Calculated properties

According to r2SCAN+D3(BJ), MnPtO4 in C2/m (remark: doubtful) has a me* of 1.29 m0.

When TiAu4 (I4/m) is measured, a = 6.485, c = 4.002 Å (tI10). At the r2SCAN meta-GGA level, TiAu4 in I4/m shows a lattice parameter a of 6.533 angstrom, a c-axis length of 3.972 angstrom, a volumetric mass density of 16.37 g/cm³, an average nearest-neighbor distance of 2.807 angstrom, a shortest bond length from Ti to its first coordination sphere of 2.844 angstrom and a longest Ti–neighbour distance in the first coordination sphere of 2.911 angstrom.

According to DFT (PBEsol), Ca3ZnO in Pm-3m (remark: doubtful) has a transverse elastic wave velocity in the polycrystal of 3.340 km s⁻¹ and a Debye temperature derived from elastic moduli of 395.0 K.

At the r2SCAN meta-GGA level, V3NbAl2N2 in P3m1 ((11-20) plane strained biaxially by +3%) shows a volume of 12.6 Å^3/atom.

According to r2SCAN meta-GGA, La8P3NS3 in R-3m has a formation energy per atom of -1.91 eV per atom.

At the r2SCAN meta-GGA level, MgNi2Ga in Pm-3m shows a volumetric mass density of 6.877 g/cm³, an average nearest-neighbor distance of 2.476 angstrom and a lattice parameter a of 5.889 angstrom.

According to DFT-LDA, SrCu2SnSb2 in P-3m1 has an elastic modulus C33 of 60.74 GPa, an elastic modulus C44 of 35.30 GPa, a Poisson's ratio (Voigt–Reuss–Hill average) of 0.304, a polycrystalline longitudinal elastic wave velocity vl of 3.824 km s⁻¹, a transverse elastic wave velocity in the polycrystal of 2.030 km s⁻¹ and a Debye temperature derived from elastic moduli of 236.4 K.

At the DFT-LDA level, L12 FePt3 (under biaxial strain of +1.6% in the (001) plane, other dimensions fixed) (remark: not the ground state) shows an average in-plane normal stress (+ tensile, − compressive) of 8.608 GPa.

According to r2SCAN meta-GGA, TiCrMn2Rh12 in I4/mmm has a calculated energy band gap of 0.00 eV.

At the r2SCAN meta-GGA level, langasite-type Ca3Al3Si2NbO14 shows a volume of 11.9 Å^3/atom.

At the r2SCAN+rVV10 level, Ti4V2Ge5 in Ibam (remark: doubtful: it includes the strain energy of another functional's geometry) shows a formation energy per atom of -0.68 eV per atom.

According to r2SCAN meta-GGA, BaLuCuS3 in Cmcm has a volumetric mass density of 5.828 g/cm³, an average nearest-neighbor distance of 2.520 angstrom, a lattice parameter a of 3.964 angstrom, a cell parameter along the b axis of 13.49 angstrom, a c-axis length of 10.06 angstrom and an average distance from the Lu site to its 6 nearest neighbors of 2.696 angstrom.